Computed values

CH<sub>2</sub> adsorbed on H-terminated Si(111), with one H on each top Si atom, coverage 0.87 per nm², reacted: CH3 (with H from the surface, on Si)
functional: r²SCAN+rVV10
shortest C-Si bond length between adsorbate and surface: 1.89 angstrom
shortest C-H bond length between adsorbate and surface: 1.09 angstrom